First-principles data

Q: What does HLE17 give for the (0001) surface plane of SrAg₂S₂ in P3̄m1 (13.8 Å slab)?
A: The electron affinity is 3.9 eV.

Task: estimate the r2SCAN result for a slab model of the (112̄0) surface of Hf₃TiP₄ (t ≈ 7 Å, outermost P atoms replaced with As).
Answer: D(E) averaged from about 0.2 eV below to about 0.2 eV above EF 0.602 states/eV per atom

Task: estimate the HSE06 result for ZrInSn in Cmcm.
Answer: computed Eg 0.0 eV

Task: estimate the PBEsol result for the neutral Hᵢ defect in TiTaRuAl₅ in P4/mmm (periodic cell with 32 atoms).
Answer: D(E) averaged from about 0.4 eV below to about 0.4 eV above EF 0.613 states/eV per atom